First-principles data

We ran optB88-vdW//rev-vdW-DF2 on CCCC(a) → CCC(a) + C(a) on IrSi(011) (Si termination, b < a < c) (remark: not checked against measurements) and found that its reaction energy relative to isolated adsorbed species, without coadsorbate interactions is 1.21 eV.

When a Ti–H defect pair (Ti_Hf–H_i) in monoclinic HfO2 (charge 0, spin 1/2, about C1 symmetry, nucleus: Ti with 7 O at 2.08 to 2.20 Å and 1 H at 2.20 Å, part of the defect and with the most spin) is calculated with r2SCAN on HSE06 geometries, the atomic spin population (Voronoi partitioning) is 0.879 electrons.

We ran LAK ΔSCF on r2SCAN geometries on an O atom (of a hydroxyl; neighbours Ga at 1.89 Å (which has 3 O), In at 2.13 Å (6 O); H at 1.008 Å; 1.01 Å from the defect) at an O vacancy holding two H (charge +2; as one H on metal and a hydroxyl; the missing O was bonded to 2 In, 1 Ga and 1 Zn; nearest metals Ga at 1.9 Å, Zn at 2.4 Å, In at 2.7 Å, In at 3.0 Å and In at 3.7 Å) in a-InGaZnO (In:Ga:Zn = 3:2:1) (remark: a learned potential made the glass; without the cell's charged background, about 0.2 eV higher per unit of positive charge) and found that its O 1s core-level shift (CLS) from the mean O binding energy in the pristine film is 1.70 eV.

We ran PBE0-D3(BJ)//ωB97X-D3(BJ) on dissociative electron attachment to gas-phase SnCl(OH) producing SnCl⁻ and OH (remark: not checked against measurements) and found that its thermochemical threshold Eth(0 K) is 2.50 eV.